DFT results

According to r2SCAN, NbMnBa3O7 [Aea2] has a magnetic moment per atom of 0.33 μB/atom.

At the vdW-DF-cx level, HfVO4 [R-3m] shows a magnetic moment per atom of 0.17 μB/atom.

At the PBE+D3(BJ) level, TiPS3 [R-3] shows a magnetic moment per atom of 0.13 μB/atom.

According to PBE, BaSrRu2O6 [Amm2] (+1% uniaxial strain along [100]) has a magnetic moment per atom of 0.04 μB/atom.

At the RPBE level, Co3LiC [Pm-3m] (spins ferromagnetic) shows a magnetic moment per atom of 0.41 μB/atom.

At the PBE level, Co8Mo3Ti [P-4m2] shows a magnetic moment per atom of 0.34 μB/atom.

According to PBE, CoNiAl [Cm] (+2% biaxial strain in the (001) plane, other dimensions held) has a magnetic moment per atom of 0.29 μB/atom.

According to r2SCAN, AgNi3Ba2O6 [Fmmm] has a magnetic moment per atom of 0.08 μB/atom.

According to r2SCAN, MnNi2Co [P3m1] has a magnetic moment per atom of 1.54 μB/atom.

According to revPBE, VRb4S4 [P-43m] (+2% biaxial strain in the (110) plane) has a magnetic moment per atom of 0.11 μB/atom.

According to LDA, ordered MnS0.5Te0.5 [P-6m2] has a magnetic moment per atom of 0.00 μB/atom.

At the PBEsol level, FeMnV2 [P4/mmm] shows a magnetic moment per atom of 0.12 μB/atom.

According to LAK, TaFeO2S2 [P2/m] (on the lattice of FeTaO2Se2) has a magnetic moment per atom of 0.00 μB/atom.

According to LDA, Pd2Co2Fe3 [R3m] has a magnetic moment per atom of 1.55 μB/atom.

According to LDA, CoFeB2 [Amm2] (+2% uniaxial strain along [100], other dimensions held) has a magnetic moment per atom of 0.19 μB/atom.

According to PBE, Mn2CuLiO4 [P-1] (-3.6% biaxial strain in the (001) plane) has a magnetic moment per atom of 1.00 μB/atom.

According to PBEsol, Fe2Pd [C2/m] (on the lattice of MnFe2) has a magnetic moment per atom of 0.00 μB/atom.

According to PBEsol, Ru2CoNi [Fm-3m] (at 6 GPa) has a magnetic moment per atom of 0.45 μB/atom.

According to PBEsol, CuNiCo [I4mm] has a magnetic moment per atom of 0.72 μB/atom.

According to PBEsol, SnRuSr2O6 [I4/m] (+1.6% uniaxial strain along [001]) has a magnetic moment per atom of 0.20 μB/atom.

At the revPBE level, VO2 [Fm-3m] shows a magnetic moment per atom of 0.33 μB/atom.

When NiMnSb (F-43m) is measured, the saturation moment per atom is 1.3 μB (C1b). According to r2SCAN, C1b NiMnSb has a magnetic moment per atom of 1.35 μB/atom.

According to PBE+U, VLi2OF5 [P3_1] has a magnetic moment per atom of 0.00 μB/atom.

According to PBE+U, CoAg2Si2O6 [Fdd2] has a magnetic moment per atom of 0.27 μB/atom.

In the lab, MnSi (P213) shows a saturation moment per atom of 0.2 μB (B20, spontaneous moment per Mn; helimagnetic in zero field). At the optB88-vdW level, B20 MnSi [P2_13] shows a magnetic moment per atom of 0.46 μB/atom.

As measured, unstrained Cr2CoO4 (spinel, Fd-3m) has a saturation moment per atom of 0.0257 μB (4 K). At the PBE level, Cr2CoO4 [F-43m] (-0.75% biaxial strain in the (111) plane) shows a magnetic moment per atom of 0.86 μB/atom.

At the PBE+U level, MnIr2Sr3O9 [P6_3mc] shows a magnetic moment per atom of 0.00 μB/atom.

In the lab, unstrained LaCo5 (CaCu5 type, P6/mmm) shows a saturation moment per atom of 1.18 μB (4.2 K). According to PBEsol, CaCu5-type LaCo5 [P6/mmm] (-1.5% uniaxial strain along [1-100], other dimensions held) has a magnetic moment per atom of 1.11 μB/atom.

According to PBE, Co6LiB4 [P-6m2] has a magnetic moment per atom of 0.12 μB/atom.

According to LDA, MnBiS3 [C2/m] (+2.25% biaxial strain in the (010) plane, other dimensions held) has a magnetic moment per atom of 0.00 μB/atom.

According to PBE+U, FeCd2PO6 [Cmc2_1] has a magnetic moment per atom of 0.00 μB/atom.

At the AM05 level, a two-dimensional structure of VSeTe (-1% biaxial strain in its plane) shows a magnetic moment per atom of 0.33 μB/atom.